compound  space group  theory  remark  formation energy [eV/atom]
Fe4Co5Ni  P4/mmm  revTPSS  doubtful: it includes the strain energy of another functional's geometry  0.0
BiAlS₃  P2₁/m  DFT (PBEsol)  -  -0.7
PbMgSe2  P-6m2  r2SCAN meta-GGA  doubtful: it includes the strain energy of another functional's geometry  -0.8
ZnSiN₂ (zinc silicon nitride)  P6̄m2  revTPSS  doubtful: it includes the strain energy of another functional's geometry  0.4